First-principles data

An atomically thin sheet of niobium trisulphide-I (P-1, No. 2) (2-layer-thick film) was studied in HSE06+D3, where its average nearest-neighbor distance ⟨dNN⟩ equals 2.230 Å, its distance between the outermost atomic planes equals 15.42 Å and its mean layer spacing equals 9.237 Å.
Within HISS, a (100) slab of ZnRh2Nb (I4/mmm, No. 139) (8.1 Å thick) is found to have an electronic density of states near the Fermi level (within about 0.2 eV) of 0.470 states/eV per atom.
Cs substituting for Ba in Ba4Sb3 (I-43d) (1 in 16) was studied in PBEsol, where its electronic density of states near the Fermi level (within about 0.4 eV) equals 0.937 states/eV per atom.
Within PBEsol, a (110) slab of Mn2TaHf (P4/mmm, No. 123) (8.7 Å thick) is found to have an E_vac − EF of 4.55 eV.
Within HSE06, Ge substituting for B in CaB2H8 (P42/m) (1 in 8) (remark: doubtful: two programs disagree under PBEsol) is found to have a ⟨d⟩ from the doped site to its 4 NNs of 1.613 Å.
Neutral V_Fe in Al3Fe2 (I4/mmm, No. 139) (calculated in a cell of 25 atoms) was studied in PBEsol+DMFT, where its largest local d moment surviving at long times in the paramagnet equals 0.531 μ_B and its largest equal-time local magnetic moment of any d shell equals 1.718 μ_B.
A (11-20) slab of BiSr2I (about 10 Å thick, orientation given in the ordered crystal's axes, with antimony in place of the outermost bismuth) was studied in r2SCAN, where its electron affinity equals 2.39 eV.
A (11-20) slab of AuV4AsN2 (P-6m2, No. 187) (7.5 Å thick) was studied in HSE06, where its E_vac − EF equals 4.39 eV.
Cu12Pt3Rh (P4/mmm, No. 123) was studied in PET-MAD-S 1.6 (machine-learned potential), where its C44 equals 101.1 GPa and its Poisson's ratio (Hill) equals 0.315.
Within HSE06, a (001) slab of Rh3V2 (Immm, No. 71) (6.9 Å thick) (remark: doubtful: it includes the strain energy of another functional's geometry) is found to have a surface energy σ of 2.26 J/m2.
The (11-20) surface of K4NaAt5 (R-3m) (5.0 Å film) was studied in HSE06, where its electron affinity equals 2.04 eV.
fluorite-type In2Au was studied in r2SCAN, where its lattice constant a equals 6.575 Å. Experiment gives it a = 6.51 Å (CaF2 type).
Co2Fe2Mn3 (R3m, No. 160) was studied in MACE-MPA-0 (machine-learned potential), where its formation energy per atom equals 0.06 eV per atom.
Within r2SCAN, neutral V_Y in AlYSi2 (P-3m1, No. 164) (relative to the pure elements, supercell of 32 atoms) (remark: doubtful) is found to have an E_form of 3.23 eV.
A (10-10) slab of NiInF6 (R-3, No. 148) (7.3 Å thick) was studied in PBEsol, where its net magnetization equals 0.22 Bohr magnetons per atom.
Hf3TiO8 (Immm) was studied in PBE0, where its bulk modulus K equals 229 GPa.
A (010) slab of Zn5PtY6 (Cmmm, No. 65) (7.4 Å thick) was studied in PET-MAD-S 1.6 (machine-learned potential), where its surface energy σ equals 1.17 J/m2.
A (100) slab of B5P2AsSb2 (C2, No. 5) (15.3 Å thick) was studied in SCAN, where its ionization energy equals 4.96 eV.
A (110) slab of Al5RhIr4 (P4/mmm, No. 123) (8.5 Å thick) was studied in rMS-RPBEl, where its electronic density of states near the Fermi level (within about 0.2 eV) equals 0.404 states/eV per atom.
The (110) surface of Pd2Au2Cu (C2/m) (7.1 Å film) was studied in optB88-vdW (remark: doubtful: it includes the strain energy of another functional's geometry), where its surface energy σ equals 1.61 J/m2.
Cd substituting for Zn (11-fold site) in Ir2AuZn4 (Cmmm) (1 in 16) was studied in HSE06, where its electronic density of states near the Fermi level (within about 0.4 eV) equals 0.222 states/eV per atom.
Within SOGGA, AlPt6Sc (P4/mmm, No. 123) is found to have an electronic density of states near the Fermi level (within about 0.4 eV) of 0.542 states/eV per atom.
Neutral V_Nb in CrNbN (P4/nmm, No. 129) (relative to the pure elements, supercell of 24 atoms) was studied in PBEsol, where its E_form equals 3.21 eV.
Ge substituting for In (next to 2 P and 2 Te) in AgIn3P2Te2 (P-4m2) (1 in 12) was studied in LDA, where its theoretical energy gap between occupied and unoccupied states equals 0.000 eV.